Relaxed structures from a DFT study of the gas-phase insertion SiCl(CH3)3 + GeH2 → CH3GeH2SiCl(CH3)CH3

They can include metastable forms and fragments. Learned potentials proposed many of the starting structures.

A free molecule (3 C, 1 Cl, 1 Ge, 11 H and 1 Si atoms, singlet), relaxed in ωB97X-D3(BJ):
17
pbc="F F F"
C 0.527 -1.752 2.066
H -0.02 -1.069 2.733
H -0.177 -2.509 1.691
H 1.312 -2.255 2.649
Ge 1.295 -0.765 0.564
H 2.26 0.319 1.095
H 2.121 -1.72 -0.32
Si -0.431 0.218 -0.715
C 0.161 0.937 -2.328
H 0.683 0.178 -2.93
H 0.858 1.769 -2.14
H -0.688 1.321 -2.915
C -1.393 1.471 0.274
H -1.779 1.029 1.205
H -2.248 1.849 -0.308
H -0.748 2.325 0.539
Cl -1.733 -1.345 -1.161

The reactants' complex (3 C, 1 Cl, 1 Ge, 11 H and 1 Si atoms, singlet), relaxed in ωB97X-D3(BJ):
17
pbc="F F F"
C 1.396 -0.249 -0.801
H 1.973 0.573 -0.354
H 1.367 -0.098 -1.891
H 1.917 -1.2 -0.596
Si -0.313 -0.319 -0.095
C -1.359 -1.632 -0.893
H -0.944 -2.629 -0.668
H -2.393 -1.6 -0.517
H -1.383 -1.51 -1.986
C -0.351 -0.42 1.756
H 0.136 -1.351 2.087
H -1.387 -0.421 2.129
H 0.183 0.43 2.204
Cl -1.289 1.494 -0.615
Ge 0.269 3.475 0.098
H 1.279 2.982 -1.03
H 0.901 2.475 1.17
